Computed values

r2SCAN + spin-orbit coupling gives K3CrO3F3 in R3 a spin-orbit-induced spin splitting in the valence band of 4 meV and a SOC-induced conduction-band spin splitting of 0.00 meV. r2SCAN predicts that AuMn<sub>2</sub>Se<sub>4</sub> in Fd-3m has a C11 of 81.0 GPa, a C12 of 66.1 GPa and a C44 of 23.1 GPa. r2SCAN+rVV10 predicts that Au<sub>4</sub>Ba<sub>3</sub>As<sub>4</sub> in C2/m has an Au–As nearest-neighbor distance of 2.57 Å, a d<sub>NN</sub>(As–As) of 2.58 Å and a Ba–Au nearest-neighbor distance of 3.24 Å. r2SCAN gives K<sub>2</sub>SiO<sub>3</sub> (potassium metasilicate) in Cmce an electron DOS mass m<sub>de</sub> of 0.47 m₀, an effective density of states in the conduction band at 300 K of 8.1e+18 cm^-3, a gap to the next-higher conduction band of 0.95 eV, a hole eff. mass of 14 m₀, a m<sub>h</sub>* (DOS) of 15 m₀ and an effective density of states for holes at T = 300 K of 1.5e+21 cm^-3. r2SCAN predicts that AlAg<sub>2</sub>Mg in P4/mmm has an Ag 4d projected DOS at the Fermi level (states/eV per Ag atom) of 0.034 and an Al 3p projected DOS at the Fermi level (states/eV per Al atom) of 0.31. r2SCAN+rVV10 predicts that Hf4PTe5 in C2/m has an imaginary part of the dielectric constant due to interband transitions at 0.5 eV of 14, an imaginary part of the dielectric constant due to interband transitions at 0.75 eV of 9.9, an imaginary part of the dielectric constant due to interband transitions at 1 eV of 11, an imaginary part of the dielectric constant due to interband transitions at 1.25 eV of 9.2, an imaginary part of the dielectric constant due to interband transitions at 1.5 eV of 11 and an imaginary part of the dielectric constant due to interband transitions at 2 eV of 18. r2SCAN+rVV10 gives BiSnAu<sub>2</sub> in Pmmn a theoretical energy gap including spin-orbit interaction of 0.00 eV. r2SCAN+rVV10 predicts that Sr6IrAu in C2/m has a R at λ = 450 nm of 47 %, a R at λ = 550 nm of 55 %, a R at λ = 633 nm of 57 % and a R at λ = 650 nm of 57 %. r2SCAN gives In<sub>16</sub>Ni<sub>3</sub>Ca<sub>4</sub> in P4/mmm a C11 of 96.8 GPa, a C12 of 44.2 GPa, a C13 of 34.3 GPa, a C33 of 98.8 GPa, a C44 of 24.8 GPa and a C66 of 36.9 GPa. r2SCAN gives Zn<sub>3</sub>PtLa<sub>2</sub> in Pmm2 a G-modulus of 19.5 GPa, an elastic modulus (E) of 53.5 GPa, a Poisson coefficient of 0.37, a crystallographic density D<sub>x</sub> of 8.16 g/cc, a bulk modulus of 67.4 GPa and a universal elastic anisotropy index of 0.49. r2SCAN gives Na<sub>3</sub>Ti<sub>2</sub>O<sub>10</sub>P<sub>2</sub>F in Fmm2 a F 2p electron count per atom (filled states) of 5.7 and a mean energy of the filled fluorine 2p states measured from the valence band edge of -2.77 eV. r2SCAN+rVV10 predicts that PtY<sub>4</sub>AsTe<sub>2</sub> in P2/m has a R at λ = 450 nm of 35 %, a R at λ = 550 nm of 30 %, a R at λ = 633 nm of 24 % and a R at λ = 650 nm of 23 %.